ZnAl4HfN6 (space group Cm) was studied in MACE-MPA-0 (machine-learned potential), where its shear modulus (Hill average) equals 89.70 GPa and its Young's modulus (Hill average) equals 228.6 GPa.

a chalcopyrite MgSnAs2(110) slab (8.6 Å film) was studied in DFT-LDA (remark: doubtful: it includes the strain energy of another functional's geometry), where its surface energy equals 0.7 J/m2.

an InGaBP3(11-20) slab (space group No. 156) (3.7 Å film) was studied in PBE+D3, where its electron affinity equals 3.8 eV.

Within DFT (PBEsol), As substituting for Ge (site 3 of 7) in Ge7Si (space group R3m) (1 in 28) (remark: doubtful) is found to have a substitution energy of 0.4 eV.

A Hf dopant on a Nb site in AlB2-type niobium diboride (under +1.2% of biaxial strain in the (0001) plane, 1 in 8) was studied in DFT (PBEsol), where its lattice constant a equals 3.133 Å, its lattice constant c equals 3.279 Å, its mean distance from the doped site to its 12 nearest neighbours equals 2.449 Å and its change in volume per atom equals 0.657 %.

Within DFT (PBE), GaBP2 (space group No. 156) is found to have a hole mass (harmonic mean over directions) of 0.320 m_e, a shear modulus (Hill average) of 78.52 GPa, a Young's modulus (Hill average) of 187.9 GPa, an elastic constant C11 of 204.1 GPa and an elastic constant C12 of 46.97 GPa.

δ-MoN (space group P63mc) was studied in DFT-LDA, where its density of states within about 0.4 eV of the Fermi level equals 0.409 states/eV per atom.

Within r2SCAN meta-GGA, NbSnS2 (space group No. 194) (remark: doubtful) is found to have a density of states within about 0.4 eV of the Fermi level of 0.346 states/eV per atom.